| formula | case | theory | highest occupied molecular orbital energy at a separation of 0.45 Å [eV] | highest occupied molecular orbital energy at a separation of 0.5 Å [eV] | highest occupied molecular orbital energy at a separation of 0.6 Å [eV] | highest occupied molecular orbital energy at a separation of 0.7 Å [eV] | highest occupied molecular orbital energy at a separation of 0.8 Å [eV] | highest occupied molecular orbital energy at a separation of 0.9 Å [eV] |
|---|---|---|---|---|---|---|---|---|
| an isolated pair of neutral W and Pt atoms | lowest electronic state found | scalar-relativistic r2SCAN | -2.89 | -3.50 | -3.87 | -4.53 | -4.91 | -4.89 |